Computed values

With rev-vdW-DF2, we obtain for the reaction (CH3)2NNH2* → N(CH3)2* + NH2* on Ru(0001) precovered with 1.3 dmbd per nm² (1.59 nm² cell, dmbd: 2,3-dimethylbutadiene) (remark: this method missed its lab check on clean surfaces' barriers; the clean surface's cell may differ in width) a difference in gas-referenced transition-state energy between the covered and clean surfaces (covered − clean) of 0.33 eV. With optB88-vdW//rev-vdW-DF2, we obtain for the reaction Ir(EtCp)(cod)* + O* → Ir(EtCp)* + cyclo[CH(O)CH2CH2CHCHCH2CH2CH]* on Ir(111) precovered with 5.0 O per nm² (1.61 nm² cell, cod: 1,5-cyclooctadiene) (remark: the same calculation in rev-vdW-DF2 missed its lab check on clean surfaces' barriers; the clean surface's value is doubtful; DFT didn't follow the whole path; the clean surface's cell may differ in width; it binds differently on the clean surface) a difference in gas-referenced transition-state energy between the covered and clean surfaces (covered − clean) of 1.86 eV. Calculations on the reaction Mo(CH2CHCH2)Cp(CO)2* + H* → Mo(CH2CHCH2)(CO)2* + CpH* on Mo(110) precovered with 11.4 H per nm² (1.75 nm² cell) with r2SCAN+rVV10//rev-vdW-DF2 (remark: the same calculation in rev-vdW-DF2 missed its lab check on clean surfaces' barriers; the barrier may be too high, as the path starts above the reactants' lowest state; only an estimate, as no saddle converged; the clean surface's cell may differ in width; the clean surface's value is doubtful; it binds differently on the clean surface) yield a difference in gas-referenced transition-state energy between the covered and clean surfaces (covered − clean) of 2.00 eV.